Calculated properties

r²SCAN+rVV10 predicts that a Si dangling bond (backed by three Si, a centre of the Pb family) near the interface of SiO2 on biaxially strained Si0.75Ge0.25(110) (in-plane lattice constant of Si) (0.7 Å into the Si0.75Ge0.25 from interface 2, total charge 0, reaction: Si-H + H2O → Si-OH + H2) (remark: one path at one site in one model; the bonds that change differ from those named; the products have a lower arrangement; not checked against measurements) has a final-state energy EFS measured from the neutral passivated site and gas-phase H2O at infinite separation of 0.55 eV.